Computed values

* Ti4Pt4In2BiSb (#82): DD-r²SCANH+SOC calculated E_gap 1.06 eV
* Sb2STeSe (#10): HSE06+D3(BJ) (remark: doubtful: it includes the strain energy of another functional's geometry) mixing enthalpy with respect to R-3m Sb2STe2 and R-3m Sb2SSe2 4.081 meV per atom
* MgZn4Te2Se3 (P1): DFT-r2SCAN ⟨ε∞⟩ 6.473, polarization-averaged long-wavelength refractive index 2.544
* NaZrPO5 (#15): DFT-r2SCAN average distance from the Na site to its 3 nearest neighbors 2.338 Å
* InAl2BAs4 (#38): DFT-r2SCAN calculated direct gap Eg,dir 0.308 eV
* titanium iridium antimonide (Ti6IrSb) (#200): HISS atomic volume 16.3 Å³/atom
* Ba4P2IBr (#10): DFT-PBEsol calculated E_gap 1.08 eV
* AgAuAl2O4 (P-6m2): DFT-PBEsol frequency of the lowest Γ-point optical mode (negative values denote imaginary frequencies) 59.84 cm-1, ⟨ε∞⟩ 7.355, mean phonon thermal conductivity κph at a temperature of 300 K 36.19 W/(m·K), κ_lat ⊥ c at 300 K 41.88 W/(m·K), lattice thermal conductivity κL along c at 300 K 24.81 W/(m·K), orientation-averaged phonon thermal conductivity at 300 K for isotopically pure material 36.42 W/(m·K)
* lanthanum copper sulfide (LaCuS2) (#156), applied [0001]–[1-100] shear of +1.5%: BEEF-vdW E(ε) − E(0) 0.247 meV per atom, tangential stress 0.258 GPa
* intermetallic CaCd2La (#225): DFT-PBEsol (remark: without LO-TO splitting) highest phonon wavenumber at q = 0 (without LO–TO splitting) 161 cm-1
* Al3GaP2Bi2 (#5): DFT-PBEsol longitudinal wave velocity of the polycrystalline aggregate 4.518 km s⁻¹, vt (polycrystal) 2.530 km s⁻¹, Debye temperature derived from elastic moduli 285.4 K
* Ni2CuAgC8N8 (#38): r²SCAN+rVV10 magnetization M 0.10 μB/atom
* hafnium telluride (HfTe) (#187), at 8 gigapascals: DFT-HSE06 density of electronic states g(E) within roughly 0.2 eV on either side of the Fermi level 0.079 states/eV per atom
* chalcopyrite CuAlS2: DFT-HSE06 E_form -0.99 eV per atom
* intermetallic Ti2Fe (#63): DFT (LDA) (remark: doubtful: it includes the strain energy of another functional's geometry) E_form -0.33 eV per atom
* vanadium chromium boride (VCrB2) (#38), at 10 gigapascals: DFT-HSE06 atomic volume 8.2 Å³/atom